revTPSS run on HfSn2SiO8 [Cmmm], +1.5% biaxial strain in the (001) plane finished: conduction-band effective mass = 0.27 mₑ
DFT-PBEsol run on thenardite (Na2O4S) [Fddd], +3% equibiaxial strain in (001) finished: conduction-band effective mass = 0.53 mₑ
DFT-PBE run on Ba4O12SnZr3 [P4/mmm], +2% equibiaxial strain in (001) finished: conduction-band effective mass = 0.59 mₑ
r2SCAN+rVV10 run on O6Pb2TiZr [R3m] finished: conduction-band effective mass = 1.35 mₑ
WC run on InLiO2 [P-6m2] finished: conduction-band effective mass = 0.14 mₑ
DFT-PBEsol run on GeSi11 [Cm], (001) plane strained biaxially by +3.6%, remaining dimensions unchanged finished: conduction-band effective mass = 0.28 mₑ
DFT-PBEsol run on Cd2S5Zn3 [R3m], -1% equibiaxial strain in (11-20) finished: conduction-band effective mass = 0.15 mₑ
LAK run on BaO6PbZr2 [Pmm2], under uniaxial strain of +1.6% in the [001] direction finished: conduction-band effective mass = 0.71 mₑ
DFT-PBEsol run on GeO6Pb2Zr [Amm2], same cell size and shape as Pb2ZrSnO6 finished: conduction-band effective mass = 0.48 mₑ
DFT-r2SCAN run on MgLa2O4 [I4/mmm] finished: conduction-band effective mass = 0.56 mₑ
RPBE run on Y2GeSiO7 [Cm] finished: conduction-band effective mass = 0.50 mₑ
DFT-PBE run on Ga4AlAs5 [Cm] finished: conduction-band effective mass = 0.03 mₑ
DFT-PBEsol run on B2Te5 [I4/m] finished: conduction-band effective mass = 0.34 mₑ
DFT-PBE run on Mg2STe [P4/mmm], 2 GPa finished: conduction-band effective mass = 0.26 mₑ
DFT-PBE run on BiNbO5 [Cc] finished: conduction-band effective mass = 0.72 mₑ
DFT-PBEsol run on Cs2F6InRb [Fm-3m], under uniaxial strain of -1.5% in the [111] direction finished: conduction-band effective mass = 0.50 mₑ
DFT-r2SCAN run on Al2O6PbTi [I-42m] (remark: doubtful) finished: conduction-band effective mass = 1.53 mₑ
WC run on BaCl6Pb [R-3m] finished: conduction-band effective mass = 0.22 mₑ
DFT-PBE run on AsClCuGa [I212121] (remark: doubtful: the gap is so narrow that the bands may be inverted) finished: conduction-band effective mass = 0.08 mₑ
DFT (LDA) run on Ba3O9Ti2Zr [Pmm2], (001) plane strained biaxially by +3.6%, remaining dimensions unchanged finished: conduction-band effective mass = 0.72 mₑ
DFT-r2SCAN run on SSe3W2, isolated sheet, under an in-plane biaxial strain of +2.4% finished: conduction-band effective mass = 0.30 mₑ
MS2 run on Al2PSb [P3m1], -1% uniaxial strain along [11-20] finished: conduction-band effective mass = 0.19 mₑ
PBE+D3(BJ) run on MoS2Se2W [Pm], -1% equibiaxial strain in (001) finished: conduction-band effective mass = 0.54 mₑ
DFT-PBEsol run on HgZn2S3 [P3m1], -0.5% biaxial strain in the (0001) plane finished: conduction-band effective mass = 0.09 mₑ